HSE06 gives vanadium on W's site in free-standing monolayer WSi2N4 a most stable charge with Fermi level in mid gap of -1 e, a highest stable charge of 0.00 e and a lowest stable charge of -1 e.

HSE06 predicts that Co_i (within the layer) in free-standing single-layer InSe has a most stable charge with Fermi level in mid gap of 1 e, a highest stable charge of 1 e and a lowest stable charge of 0.00 e.

HSE06 gives substitutional As on the Se site in freestanding 1T-HfSe2 monolayer a most stable charge with Fermi level in mid gap of -1 e, a highest stable charge of 1 e and a lowest stable charge of -1 e.

HSE06 gives Os on Pd's site in free-standing monolayer PdSe2 (pentagonal) a most stable charge with Fermi level in mid gap of 0.00 e, a highest stable charge of 0.00 e and a lowest stable charge of -1 e.

HSE06 predicts that zirconium ad-atom on a single freestanding sheet of 2H-phase MoSe2 has a most stable charge with Fermi level in mid gap of 1 e, a highest stable charge of 2 e and a lowest stable charge of 0.00 e.

r2SCAN+rVV10 gives an adjacent Nb-on-W and P-on-S substitution pair in suspended monolayer 2H-WS2 a most stable charge with Fermi level in mid gap of -1 e.